Computed values

With r²SCAN+rVV10, we obtain for a loss peak (mostly the O-H stretch of weakly hydrogen-bonded OH bonded to Si) in the infrared difference spectrum (after less before, reacting groups only, field normal to the surface, 20 cm-1 line width) of the step O-H* + O-MoCl4* → (O)2MoCl3* + HCl (earlier: MoCl5 binds at O-H and loses Cl as HCl) on amorphous SiO2 with 4.1 OH per nm² (1.5 nm² cell) (remark: not checked against measurements; one small patch, and a learned potential made the glass; the product may have lower forms) a magnitude of the negative IR difference peak per cell, as the intensity of one line of equal height of 82 km/mol.
With transition-state theory on PBEsol with r²SCAN+rVV10's prefactor, we obtain for a single Nb atom adsorbed at a close-packed step of Ir(100) (remark: the same calculation in r2SCAN+rVV10 missed its lab check on barriers) a single-path rate of adatom descent at the step via the hopping mechanism at 25 °C of 3.3e-22 s⁻¹, a single-path rate of adatom descent at the step via the hopping mechanism at 100 °C of 2.1e-15 s⁻¹, a single-path rate of adatom descent at the step via the hopping mechanism at 250 °C of 1.3e-07 s⁻¹ and a single-path rate of adatom descent at the step via the hopping mechanism at 400 °C of 0.0025 s⁻¹.